Computed values

a CuAlP2Se6 monolayer isostructural with monolayer CuInP2S6 (relaxed from a polar start, dipole pointing up) was studied in r²SCAN+rVV10 (remark: not checked against measurements; another form is lower than the polar one), where its shortest Al–Se interatomic distance for Al with 6 neighbours equals 2.52 Å, its longest Al-Se distance for 6-coordinate Al equals 2.66 Å and its Cu–Se bond length for Cu in 3-fold coordination equals 2.34 Å.